Calculated properties

Crystal, Space group, Case, Method, Remark, Result
"Ge(111), with one H on each top Ge atom", -, "etch step (*Ge)2GeF2 → the surface without it + GeF2(g) (GeF2 leaving; once the site has reacted with 1 HF), 1.25 nm² cell", r²SCAN+rVV10, this method missed its lab check on desorption, energy of reaction to form the isolated products 2.20 eV
wurtzite aluminum nitride, P63mc, "Zr_Al–Y_Al complex, charge 0, spin 1/2, about Cs symmetry, nucleus: Al with 4 N at 1.86 to 1.90 Å, 3.21 Å from the atom with the most spin, mean of 2 alike", r²SCAN on HSE06 geometries, "the sign means little, as η is near 1", quadrupole coupling constant CQ(²⁷Al) 2.09 MHz
amorphous In-Ga-Zn-O (In:Ga:Zn = 2:1:2), -, "O atom (of a hydroxyl; neighbours Ga at 2.00 Å (which has 5 O), In at 2.13 Å (5 O), In at 2.47 Å (5 O); H at 1.000 Å; 1.0 Å from the defect) at interstitial H (charge +1; as a hydroxyl; nearest metals Zn at 2.5 Å, Ga at 2.5 Å, Zn at 2.5 Å, In at 2.7 Å and In at 2.7 Å)", LAK on r²SCAN geometries, "such values missed their lab check; a learned potential made the glass; includes a lasting rearrangement of the glass; the sign means little, as η is near 1", C_Q (e²qQ/h) of ¹⁷O -5.11 MHz; asymmetry parameter of the nuclear quadrupole interaction 0.82
"fluorinated monoclinic ZrO2(-111), with 18.0 F per nm²", -, "reaction Zr* + 4 F* + 2 Sn(acac)2(g) → Zr vacancy + ZrF2(acac)2(g) + 2 SnF(acac)(g) at a top Zr atom (originally bonded to 6 F; already out on the surface, 6.4 Å from its lattice site), in a rebuilt form of the surface, 1.33 nm² cell", HSE06-D3(BJ)//r²SCAN+rVV10, "r2SCAN+rVV10 missed its lab check on which materials etch; the last uptake includes an O atom's return to its site; the surface has many rebuilt forms, and lower ones may exist; the surface is metastable, as it has a lower form", energy of the overall reaction per atom removed 1.58 eV
"BaTiO3 (perovskite, 8 f.u. cell, 4 Sr in place of Ba, 4 Zr in place of Ti)", -, "one quasi-random cell, stress-free, space group P1", r²SCAN+rVV10, not checked against measurements, average Ba bond length 2.860 Å; length of the shortest bond to any barium atom 2.661 Å; Ba effective coordination number 11.2; maximum atomic displacement of Ba relative to its ideal position 0.12 Å; average Sr bond length 2.777 Å; length of the shortest bond to any strontium atom 2.563 Å
Ru diffusion along the fcc-Ir (001) Σ5 twist grain boundary, -, -, DFT-r2SCAN, this method missed its lab check, total activation energy for diffusion along [310] 2.74 eV; total activation energy for diffusion along [-130] 2.76 eV
the reaction RuCl4* → RuCl3* + Cl* on Al/Ru-terminated RuAl(110), -, -, r²SCAN+rVV10//rev-vdW-DF2, "this method puts whole depositions too far uphill; may be bound too weakly, as this method favours another spin; the slab's lower magnetic state isn't used", "surface reaction energy ΔE, each adsorbate in its own cell 0.30 eV"
rutile tin dioxide, -, "Au_Sn center, charge -1, spin 1, about D2h symmetry, nucleus: Sn with 6 O at 2.02 to 2.08 Å, 3.2 Å from the atom with the most spin, mean of 2 alike", DFT-HSE06, the ground state is unsure; the isotropic part lacks core polarization, a_iso(¹¹⁹Sn) 80.5 MHz; ¹¹⁹Sn dipolar hyperfine coupling T (A∥ = a_iso + 2T) -3.70 MHz
W diffusion along the Σ17 (530)[001] symmetric tilt grain boundary in bcc Mo, -, -, DFT-PBEsol, the same calculation in r2SCAN missed its lab check; may depend on the cell's width, "change in diffusion activation energy from bulk to boundary (direction of lowest activation energy) -1.79 eV; segregation-corrected activation energy difference, Qgb + E_seg − Q_bulk (easiest direction) -1.79 eV"
single W adatom on the Al_0.75Pb_0.25 top layer of Al(111), -, -, r²SCAN+rVV10, "this method missed its lab check on metal adatoms; the added element's arrangement is assumed; one such structure, met by chance", "E_ads relative to the isolated atom, incorporated or surface-restructured configuration -7.781 eV"
CH3OH* → CH3O* + H* on Cp-precovered Ru(0001) (1.3 Cp/nm²), -, 1.59 nm² cell, RPBE//rev-vdW-DF2, -, barrier height from the adsorbed reactant to the transition state 0.68 eV; reverse Ea relative to isolated adsorbed products 1.14 eV
V_O defect in the interface region of a-La2O3 on a-SiO2, -, "4.9 Å into the amorphous La2O3 from interface 1, at a site bonded to 4 La, Fermi level at the VBM of amorphous La2O3, against O2 molecules", DFT-r2SCAN, one site in one model; includes a wider rearrangement of the stack; the carrier is trapped on other atoms nearby; not converged with the cell's size; not checked against measurements, formation energy of the defect with charge q = -1 8.95 eV
amorphous In-Ga-Zn-O (In:Ga:Zn = 3:2:1), -, "In atom (bonded to 5 O and 2 H; to 6 O without the defect; 1.96 Å from the defect) at an O vacancy holding two H (charge 0; as two H on metals; the missing O was bonded to 2 In and 1 Ga; nearest metals Ga at 2.0 Å, In at 2.0 Å, In at 2.2 Å, Ga at 3.2 Å and Ga at 3.4 Å)", DFT-r2SCAN, not checked against measurements; a learned potential made the glass; with the core hole its sign may differ, "In 1s binding energy shift without final-state effects, relative to the In average in the defect-free film 0.14 eV; initial-state In 1s core-level binding energy shift relative to the same atom in the defect-free structure 0.41 eV"
adsorbed GaCl3 on a bare monoclinic HfO2 (-111) surface, -, "coverage 0.76 per nm², intact", r²SCAN+rVV10, -, closest bonding distance of adsorbate Cl to surface Hf 2.76 Å; closest bonding distance of adsorbate Ga to surface O 1.82 Å; largest change in Ga–Cl bond distance upon adsorption 0.144 Å
amorphous In-Ga-Zn-O (In:Ga:Zn = 4:1:1), -, "O atom (neighbours Ga at 1.86 Å (which has 4 O), Zn at 1.96 Å (4 O), In at 2.07 Å (5 O)), defect-free, quenched sample 7, 1 eV broadening, energy scale calibrated to ZnO's measured peak", r²SCAN with half a core hole, not checked against measurements; a learned potential made the glass, "O K-edge σ_abs at peak 1 of 2 1.14 Mb; O K-edge XANES peak height (absolute cross section, 2nd of 2 peaks) 0.58 Mb"
4H-silicon carbide, P63mc, "Cl_C–B_C complex, 4H polytype, charge -1, spin 1/2, on the hexagonal site of C and the quasi-cubic site of C, about C1 symmetry, nucleus: Cl with 3 Si at 2.20 to 2.45 Å, part of the defect, 2.45 Å from the atom with the most spin", PBEsol on HSE06 geometries, the isotropic part lacks core polarization; in a test radical the isotropic part was over 25% off the all-electron value, ³⁵Cl isotropic hyperfine coupling constant 40.1 MHz; ³⁵Cl dipolar hyperfine constant T (A∥ = a_iso + 2T) 2.35 MHz
densified non-crystalline SiO2, -, "reaction Si-O + H2 → Si-H + H-O of one molecule with one Si-O bond, mean over 3 typical bonds", rev-vdW-DF2 on r²SCAN+rVV10 geometries, the same calculation in r2SCAN+rVV10 missed its lab check on reaction energies; the glass is a bond-switching model, ΔEr with respect to the isolated gas molecule and the empty glass host (exothermic if < 0) 1.80 eV
Al(N(CH3)2)2Cp adsorbed on Al-terminated D023-ZrAl3(110), -, -, detailed balance with unit sticking on optB88-vdW//rev-vdW-DF2, the same calculation in rev-vdW-DF2 missed its lab check on binding energies, common logarithm of the desorption rate coefficient k_des in s⁻¹ at 200 °C -10.8; common logarithm of the desorption rate coefficient k_des in s⁻¹ at 300 °C -5.3; common logarithm of the desorption rate coefficient k_des in s⁻¹ at 400 °C -1.5
"lone manganese (Mn) atom on free-standing pristine monolayer 1H-WSe2, lattice stretched 6% in both in-plane directions", -, -, r²SCAN+rVV10, this method missed its lab check, "E_bind at the most favourable binding site, free-atom reference, positive when bound 2.04 eV; energy at the penetration transition state, referenced to the free atom -0.76 eV; energy change on moving one Mn atom from the bulk to its most stable site 1.42 eV; energy of the penetration transition state referenced to bulk Mn 2.69 eV"
zircon-type hafnium silicate, -, "Sb_i diffusion, path: the lowest for long-range travel along one line, charge +3", DFT-r2SCAN, a rival form or path lies close; not checked against measurements, "lowest principal value of the migration dipole tensor, P_saddle − ⟨P_ground⟩ with the ground state averaged over its orientations (positive when it dilates the lattice) -6.9 eV; intermediate principal value of the saddle-point elastic dipole tensor relative to the orientation-averaged ground state (positive = expansive) -5.7 eV; largest principal value of the saddle-point elastic dipole tensor relative to the orientationally averaged ground-state dipole tensor (positive for lattice expansion) 0.0 eV"
oxygen vacancy (V_O) in the vicinity of the β-Ga2O3(-201)/amorphous SiO2 interface, -, "1.7 Å into the β-Ga2O3 from interface 1, total charge +1, reaction: H in the O vacancy → the vacancy + H on a nearby anion", DFT-r2SCAN, one path at one site in one model; only H's modes are counted; not checked against measurements, "zero-point energy correction to the forward activation energy, with hydrogen -0.066 eV; forward-barrier shift from zero-point motion with deuterium -0.047 eV; zero-point energy correction to the reverse barrier for hydrogen -0.163 eV; zero-point vibrational energy correction to the reverse activation barrier, deuterium isotope -0.115 eV; ΔZPE of reaction for H 0.097 eV; zero-point energy contribution to ΔE of reaction, with deuterium 0.069 eV"
As dangling bond (backed by two Ga and one In) with added OH near the interface of Al2O3 on In0.5Ga0.5As(110), -, "0.6 Å into the In0.5Ga0.5As from interface 1, the upper (110) face of In0.5Ga0.5As against Al2O3", HISS, one site in one model; one charge is only metastable; a lower structure may be missing; the passivant also bonds to other atoms; the passivant doesn't stay bonded at the defect; the defect moves or rebonds away from this site; a nearby site is lower; a lower state of another sort isn't counted; its depth differs with its charge; the same calculation in HSE06 missed its lab check, "trap energy ET − EV for the 0/-1 transition, with respect to the In0.5Ga0.5As valence band -0.14 eV"
NH2O⁻ attack on SiH2(GeH3)–H (molecular model of SiGe) in water with rupture of the Si–H bond, -, "3 further explicit waters, etchant at 1 mol/L, associative path", DLPNO-CCSD(T)/CBS//B3LYP-D4 plus ωB97M-V/SMD solvation, this method missed its lab check, Gibbs free energy of activation ΔG‡ at 25 °C for the greatest climb from the reactants or any previously reached minimum 81.2 kJ/mol; log10 of the reaction rate per bond in 1/s from the Eyring equation at 25 °C with 1 M etchant -1.4
Si dangling bond (backed by two O and one Si) with P in place of the Si near the interface of SiO2 on Si(111), -, 1.4 Å into the amorphous SiO2 from interface 1, DFT-HSE06, one site in one model, "net spin moment, q = -1 1 μ_B; distance from the P atom to its nearest bonded neighbor, O, in the -1 charge state 1.686 Å; IAO partial charge on P (charge state -1) 0.45 e; largest Hirshfeld-projected spin on any one atom, an P atom, charge state -1 0.69 μ_B"
amorphous Ga2O3, -, "O atom (bonded to 3 Ga; 3.76 Å from the defect) at an O vacancy holding one H (charge -1; as H on metal; the missing O was bonded to 3 Ga; nearest metals Ga at 1.9 Å, Ga at 1.9 Å, Ga at 2.0 Å, Ga at 2.6 Å and Ga at 3.2 Å)", LAK on r²SCAN geometries, such values missed their lab check; a learned potential made the glass; metals trap two of the electrons, C_Q (e²qQ/h) of ¹⁷O 4.21 MHz
ordered Mg0.125Zn0.875Se, F-43m, "F_i center, an ordered alloy", DD-RSH-CAM, a lower state may be missing; this method missed its lab check, trap level Et − Ev (-1/+1) 0.86 eV; trap depth Ec − Et (-1/+1) 2.34 eV
surface reaction Si3H8(ads) → SiH3SiH2SiH2(ads) + H(ads) on Co/Si-terminated CoSi(100) initially covered with CH2CHCH2 at 3.4 per nm², -, 1.17 nm² cell, harmonic transition-state theory on optB88-vdW//rev-vdW-DF2, "the same calculation in rev-vdW-DF2 missed its lab check on clean surfaces' barriers; the layer rearranges into a higher form than its reference, and a lower one may exist", "log10 of the reactive sticking coefficient at 300 °C, neglecting site blocking by the layer 0.0"
gas-phase dissociation YH(NMe2)2 → Y(NMe2)2 + H, -, -, CCSD(T)//ωB97X-D3(BJ), not checked against measurements, bond dissociation energy at 0 K 3.04 eV
gaseous PtF, -, name: platinum monofluoride, binary-encounter-Bethe (BEB) theory on Hartree-Fock orbitals with an ωB97M-V threshold, not checked against measurements; its ionization threshold is unsure, electron-impact total ionization cross section (TICS) at 10 eV 0.00315 Å²; electron-impact total ionization cross section (TICS) at 12 eV 0.303 Å²
amorphous In-Zn-O with In:Zn = 2:1, -, "O atom (neighbours Zn at 1.98 Å (which has 3 O), Zn at 2.09 Å (5 O), In at 2.20 Å (6 O), In at 2.23 Å (5 O); 2.45 Å from the defect) at an O vacancy (charge 0; the missing O was bonded to 3 In and 1 Zn; nearest metals In at 1.7 Å, Zn at 1.8 Å, In at 2.2 Å, In at 3.0 Å and In at 3.3 Å), 1 eV broadening, energy scale calibrated to ZnO's measured peak", r²SCAN with a full core hole, not checked against measurements; a learned potential made the glass; it may ionize in a larger cell, "O K-edge σ_abs at peak 1 of 3 0.79 Mb; O K-edge XANES peak height (absolute cross section, 2nd of 3 peaks) 0.85 Mb; O K-edge XAS peak height (absolute cross section, 3rd of 3 peaks) 0.84 Mb"
dissociation of adsorbed CH3N into adsorbed CH2N and H on Pt(111), -, -, rev-vdW-DF2, this method missed its lab check, barrier height from the adsorbed reactant to the transition state 1.18 eV
β-silicon nitride, P63/m, "Tc_Si center, charge +2, spin 1/2, about Cs symmetry, nucleus: Si with 4 N at 1.71 to 1.78 Å, 3.02 Å from the atom with the most spin, mean of 2 alike", r²SCAN on HSE06 geometries, the isotropic part lacks core polarization, isotropic hyperfine constant a(²⁹Si) -19.4 MHz; silicon-29 dipolar hyperfine coupling constant (A∥ − A_iso)/2 -2.20 MHz